First-principles data

* Zn-Si co-doped wurtzite AlN with 8.33% Zn and 8.33% Si on the cation sites, (0001) film at -2% biaxial strain, one quasi-random Al40Zn4Si4N48 cell: PBEsol (remark: not checked against measurements) cell length a 3.047 Å, lattice constant c 5.056 Å
* Si2 adsorbed on Si-terminated TaSi2(10-12): r2SCAN+rVV10//rev-vdW-DF2 (remark: the same calculation in rev-vdW-DF2 missed its lab check; the surface itself rearranges) formation energy ΔE_f with respect to gaseous SiH₄ and H₂ -0.91 eV
* gaseous AlMe2(tBu), name: (tert-butyl)dimethylaluminium: ωB97M-V//ωB97X-D3(BJ) cation energy change on optimisation from the neutral molecule's geometry -0.87 eV
* BF₂ on Mo(111): RPBE//rev-vdW-DF2 (remark: the same calculation in rev-vdW-DF2 missed its lab check) E_f [HF(g)/BH₃(g)/H₂(g) reference] -2.97 eV
* V_Si near the interface of a pseudomorphic Si₀.₇₅Ge₀.₂₅ epilayer on Si(001), 2.0 Å into the Si from interface 1, at a site bonded to 4 Si, Fermi level at the VBM of Si0.75Ge0.25, against Si: HSE06 (remark: one site in one model; a nearby site is lower; a lower state of another sort isn't counted; not checked against measurements) formation energy (q = +2) 4.46 eV, formation energy (q = +1) 4.22 eV, formation energy (q = 0) 4.10 eV, formation energy (q = -1) 4.56 eV
* tBuOH adsorbed on Ru(0001), with a full layer of H in fcc hollows, coverage 0.99 per nm², intact: r2SCAN+rVV10 (remark: not checked against measurements) adsorption energy, defined as E(adsorbate/surface) − E(surface) − E(free adsorbate) -0.44 eV
* isolated neutral Ge–In atom pair, lowest electronic state found, relative to the separate atoms: scalar-relativistic r2SCAN (remark: not checked against measurements) pair potential V(r) at r = 1.4 Å 27.89 eV, pair potential V(r) at r = 1.5 Å 17.77 eV, pair potential V(r) at r = 1.6 Å 11.12 eV, pair potential V(r) at r = 1.8 Å 3.716 eV, pair potential V(r) at r = 2 Å 0.413 eV, pair potential V(r) at r = 2.2 Å -1.416 eV
* B segregant at the Ta-terminated Rh(111)/WC-type TaN(0001) coincidence interface, most stable site, one solute atom per 1.00 nm², matched at 16:13 surface cells, rotated by 13.9°, TaN strained by 1.5% and 1.5%: r2SCAN (remark: an idealized interface, with no sites tried inside the TaN) nearest Rh neighbour distance from the B solute 2.00 Å, net Bader charge of the B solute 0.26 e, Voronoi atomic volume of segregated B 8.6 Å^3
* HfRhSn (P6̄2m), r2SCAN structure: r2SCAN + spin-orbit coupling + Boltzmann transport with a constant mean free path (remark: the same calculation in r2SCAN missed its lab check; so anisotropic that a polycrystal's value can lie far from the mean; numerically unsure, as it hardly conducts in one direction) Hall carrier concentration n_H at 295 K (from the magnitude of the mean R_H) 0.144 ×10²² cm⁻³
* gaseous B(OH), name: hydroxoboron: B2GP-PLYP-D3(BJ)//ωB97X-D3(BJ) (remark: not checked against measurements) vertical ionization energy 9.77 eV, first adiabatic ionization energy 9.53 eV
* the gas-phase reaction BiH2(iPr) → BiH3 + propene: PBE0-D3(BJ)//ωB97M-V (remark: not checked against measurements) one-step activation enthalpy at 298 K 202.9 kJ mol⁻¹
* Zn-Zr co-doped wurtzite AlN with 16.7% Zn and 16.7% Zr on the cation sites, (0001) film at -2% biaxial strain, one quasi-random Al32Zn8Zr8N48 cell, single domain: r2SCAN (remark: the same calculation in r2SCAN+rVV10 missed its lab check) d33,f along the film normal 4.89 pm/V
* CH₃-terminated amorphous SiO₂ (4.1 Si-CH₃ nm⁻²), C atom (in a molecule with no bond to the surface; bonded to 2 H and 2 C) of intact adsorbed Si(nPr)(OMe)3, coverage 0.69 per nm²: r2SCAN ΔSCF on r2SCAN+rVV10 geometries (remark: its lab check passed, but had no case like this; one small patch, and a learned potential made the glass) C 1s core ionization energy (relative to the vacuum level of the surface with no adsorbate, calibrated using one experimental peak) 289.59 eV
* amorphous In-Ga-Zn-O (In:Ga:Zn = 10:1:1), O atom (of a hydroxyl; neighbours In at 2.11 Å (which has 6 O), In at 2.14 Å (6 O); H at 0.983 Å; 0.98 Å from the defect) at interstitial H (charge -1; as a hydroxyl; nearest metals In at 2.6 Å, Ga at 2.7 Å, In at 2.7 Å, In at 3.1 Å and Zn at 3.2 Å): r2SCAN (remark: such values missed their lab check; a learned potential made the glass; metals trap two of the electrons, and in HSE06 such forms are almost never as stable as charge +1; includes a lasting rearrangement of the glass) C_Q(¹⁷O) -6.03 MHz, electric field gradient asymmetry parameter 0.75
* cyclo[CH(SiCl₃)CHCHCHCH](a) → Cp(a) + SiCl₃(a) step on a CoSi₂(111) slab with Si termination: RPBE//rev-vdW-DF2 (remark: the reactant is unbound in this method, so this means little) forward activation barrier from the adsorbed reactant 1.77 eV
* gas-phase electron-impact dissociative ionization WHF₅ + e⁻ → F⁺ + WHF₄ + 2e⁻: r2SCAN-D4//ωB97X-D3(BJ) (remark: not checked against measurements) thermodynamic threshold energy at 0 K 22.21 eV
* gas-phase dissociation TiCpCl2 → TiCl2 + Cp: ωB97M-V//ωB97X-D3(BJ) (remark: not checked against measurements) 0 K bond dissociation energy 3.95 eV
* interstitial H near the interface of SiO2 on Si0.75Ge0.25(110) strained to Si, 5.2 Å into the amorphous SiO2 from interface 2, bonded to 1 O at charge +1, bonded to 1 Si at charge -1: TASK (remark: one site in one model; the same calculation in HSE06 missed its lab check) effective correlation energy U (negative for negative-U behavior), charge state 0 -0.81 eV
* dissociative electron capture by gaseous Zr(OH)₄ to form the Zr(OH)₃⁻ anion and neutral OH: PBE0-D3(BJ)//ωB97X-D3(BJ) (remark: not checked against measurements) thermodynamic threshold energy at 0 K 5.01 eV
* amorphous Si2N2O with 1.7 NH2, 3.4 OH and 3.4 NH per nm², reaction O-H* + RuO4 → O-RuO3(OH)*, 1.18 nm² cell: HSE06-D3(BJ)//r2SCAN+rVV10 (remark: r2SCAN+rVV10 missed its lab check on barriers; an electron probably moves on adsorption; its edge-sharing tetrahedra may be unusually reactive; its electronic state is in doubt; one patch of a glass that a learned potential made; the slab has a lower form) ΔE‡ (from the adsorbed state) 1.37 eV
* otherwise hydrogen-terminated Si(110) surface, reaction PH2C(CH3)3(g) → PHC(CH3)3* + H* (dissociative adsorption) at two bonded surface atoms (bare Si and bare Si), 1.25 nm² cell: HSE06-D3(BJ)//r2SCAN+rVV10 with a ωB97M-V cluster correction (remark: r2SCAN+rVV10 missed its lab check on barriers) transition-state energy relative to the adsorbed state 1.09 eV, relative energy of the transition state (zero = separated reactants) -0.50 eV, backward reaction barrier 1.67 eV
* fluorinated monoclinic HfO₂(1̄11) surface (18.3 F/nm²), C atom (bonded to 2 H, O and C) of intact adsorbed EtOH, coverage 0.76 per nm²: PBEsol ΔSCF on r2SCAN+rVV10 geometries (remark: its lab check passed, but had no case like this; the surface is metastable, as it has a lower form; a bond of the surface opens) C 1s core ionization energy (relative to the vacuum level of the surface with no adsorbate, calibrated using one experimental peak) 292.79 eV
* Si₂₈B₂₄N₅₄C₈H₁₀ model of amorphous SiBCN with 8 at.% hydrogen, one HF molecule: transition-state theory on rev-vdW-DF2 on r2SCAN+rVV10 geometries (remark: not checked against measurements; the glass is a bond-switching model; for the intact gas, which may also react with the glass; may be too low, as a cell with no path isn't counted; uncertain by an order of magnitude or more; a real film may be far more permeable; in some cells the gas reacts beyond the saddle) log10 of the permeability coefficient in mol/(m·s·Pa) at infinite dilution and 200 °C, median over 3 simulation cells -14.3, log10 of the permeability coefficient in mol/(m·s·Pa) at infinite dilution and 400 °C, median over 3 simulation cells -14.4
* 2H polytype of WS₂ (P63/mmc) with tantalum replacing 12.5% of the tungsten (2.3×10²¹ dopant atoms per cm³), bulk layered crystal, periodic array of neutral dopants, at the undoped r2SCAN+rVV10 lattice, no spin-orbit coupling: r2SCAN on r2SCAN+rVV10 geometries (remark: not checked against measurements) Fermi energy below the valence band edge for jellium doping of the pure host to the same hole density 0.725 eV